Ga2AlN3 (Cm) (Cm order with 44% unlike pairs) was studied in LDA, where its average volume per atom equals 10.9 Å3/atom. Within HSE06+D3, C8H8OSe2 (P-1) (at 2 GPa) is found to have a calculated minimum direct band gap of 2.615 eV. Within OFR2, FeNi7B4 (Cmm2) (+1.5% shear strain between [001] and [010]) is found to have a magnetic moment of 0.18 μB/atom. Al3As2Sb (P31m) (on the lattice of Ga3As2Sb) was studied in SOGGA11, where its calculated minimum direct band gap equals 0.927 eV. Within PBEsol, Hf3GeN (Cmcm) (+1.6% biaxial strain in the (100) plane) is found to have an average volume per atom of 16.0 Å3/atom. MgAuP (P6_3/mmc) (at 4 GPa) was studied in HSE06, where its calculated bandgap energy equals 0.00 eV. Within MS1, TiRuRhAl (F-43m) is found to have a heat of formation of -1.10 eV per atom. Within MACE-MPA-0 (machine-learned potential), MoCo (Pnma) is found to have a bulk modulus B_0 of 230 GPa.